Q: What does r²SCAN give for tetragonal CaIr$_{2}$SiGe(100) surface (I4mm, no. 107) (film thickness 6.2 Å)?
A: The electronic DOS in a window of about ±0.2 eV centered on the Fermi energy is 0.585 states/eV per atom.

Q: What does HSE06 give for a (100)-oriented slab of Sr$_{6}$MgAg (t$_{film}$ ≈ 9 Å, surface ∥ parent {110}_tet, Zn replacing the outermost Mg)?
A: The electronic DOS in a window of about ±0.2 eV centered on the Fermi energy is 0.930 states/eV per atom.